When gaseous YMe3⁻ (doublet, anion of: trimethylyttrium) is calculated with ωB97X-D3(BJ), the charge on the Y atom from Hirshfeld population analysis (HPA) is 0.22 e, the sum of Hirshfeld atomic charges within each CH3 ligand is -0.41 e, the Hirshfeld spin population on the Y atom is 0.90 and the Hirshfeld spin population of each methyl group bound to the central atom is 0.03.